Calculated properties

compound & space group & functional & average interband contribution to Im(ε) in the 800–2500 nm range \\
\hline
orthorhombic LaSiAs3 & Pbca, orthorhombic & r2SCAN & 7.8 \\
hexagonal Ti4HgCdN2 & P-6m2, hexagonal & r2SCAN & 25 \\